First-principles data

Formula & Symmetry & Case & Method & Remark & Result \\
\hline
Pb7S3Se4 & C2/m, #12 & neutral sulfur-site vacancy (site 2 of 2), supercell size: 42 atoms, reference: pure elements & PET-OMat-S (machine-learned potential) & - & defect formation energy 2.01 eV \\
SrBeAsH & P3m1, #156 & (11-20) surface, thickness t = 7.9 Å & DFT (LDA) & - & ionization potential 4.37 eV \\
copper silver vanadium oxide CuAg3V4O12 & Immm, #71 & - & DFT-r2SCAN & doubtful: the average over energy may be far from the value at the Fermi level itself, and can even change the other way & density of states within about 0.4 eV of the Fermi level 0.337 states/eV per atom \\
cadmium mercury zinc telluride CdHgZn2Te4 & Cm, #8 & (010) surface, thickness t = 11.1 Å & HSE12 & - & calculated band gap 2.29 eV \\
intermetallic ZrRhPdAu & Pmmm, #47 & neutral gold-on-palladium antisite defect, supercell size: 32 atoms, reference: pure elements & DFT-r2SCAN & - & defect formation energy 1.21 eV \\
MoSSe & Pmma, #51 & neutral sulfur-site vacancy, supercell size: 24 atoms, reference: pure elements & DFT (LDA) & doubtful: it includes the strain energy of another functional's geometry & defect formation energy 3.56 eV \\
Sr4PdZn3 & Pmm2 & Au substituting for Zn (site 3 of 3), 1 in 12 & SevenNet-l3i5 (machine-learned potential) & - & substitution energy -1.24 eV \\
RhCo3 & P4/mmm & - & PBEsol+SOC & - & density of states within about 0.2 eV of the Fermi level 1.352 states/eV per atom; largest spin moment on one atom 1.681 μB; largest orbital moment on one atom, in size 0.074 μB \\
RhAsP & P21/c, #14 & (010) surface, thickness t = 11.8 Å & HSEsol & - & ionization potential 5.27 eV \\
LaTeSe2O & P4/nmm, #129 & (101) surface, thickness t = 7.9 Å & DFT-HSE06 & - & calculated band gap 0.54 eV \\
calcium tantalum germanide CaTaGe & P4/nmm, #129 & - & DFT-PBEsol & - & energy of formation -0.45 eV per atom \\
Ca3Ag4Al7 & P-1 & neutral Ca vacancy (17-fold site), 28-atom cell, from the pure elements & DFT-HSE06 & doubtful: it includes the strain energy of another functional's geometry & defect formation energy 2.40 eV \\